Simulation summary

With r²SCAN, we obtain for Ir2La5 (C2/c) a volume of 30.6 Å³/atom.
Calculations on the (100) surface of CaLa2SnN (P4/mmm) with r²SCAN yield a surface energy of 0.75 J m-2.
With r²SCAN, we obtain for GaNV2 MAX phase(10-12) a work function φ of 3.82 eV.
Calculations on H6NbZr2 (Immm) with the RPA on the volume (on r²SCAN's orbitals) yield a RPA equilibrium volume of 8.60 Å³/atom.
With diffusion Monte Carlo on cohesion (with LDA's fixed nodes), we obtain for RbTe4 (P21/c) a DMC atomization energy per atom of 2.471 eV atom⁻¹.
With r²SCAN, we obtain for Cu2LiPS4 (I-42m) a decomposition energy for release of solid S of 0.65 eV per S atom and a relative mass loss Δm/m0 for the first S removal step of 38.3 %.
With r²SCAN, we obtain for FeMoSi(210) (Pnma) a surface energy of 2.10 J m-2.
With r²SCAN, we obtain for FeNi5P(112) (P4/mmm) a work function φ of 4.98 eV.